First-principles data

| Formula | Case | Method | Remark | Reactive adsorption energy from the gas (negative if exothermic) [eV] |
|---|---|---|---|---|
| SiHCl3 on clean GaN(10-10) | coverage 1.01 per nm², reacted: split into SiHCl2 (on Ga and N) and Cl (on Ga), 1 Si-Cl bond opened | ωB97M-V//r2SCAN+rVV10 | not checked against measurements; other products may be lower | -3.32 |
| O3 on β-Si3N4(0001) (6.0 Cl/nm², 6.0 NH/nm²) | coverage 0.67 per nm², reacted: O3Cl (with Cl from the surface, on Si) | r2SCAN+rVV10 | not checked against measurements; other products may be lower | -0.55 |
| Ta(NtBu)(NEt2)3 adsorbed on Si(100)-(2×1), with one F on each dimer atom | coverage 0.42 per nm², reacted: TaC16H39N4F (with F from the surface, on Si) | HSE06-D3//r2SCAN+rVV10 | not checked against measurements; other products may be lower | -1.35 |
| Cl2/hydroxylated wz-ZnO(0001) with a bridging OH coverage of 5.6 nm⁻² | coverage 0.92 per nm², reacted: split into Cl (on Zn) and Cl (on O and Zn), 1 Cl-Cl bond opened | HSE06-D3//r2SCAN+rVV10 | not checked against measurements; the slab has an unscreened polarization field; other products may be lower | -2.37 |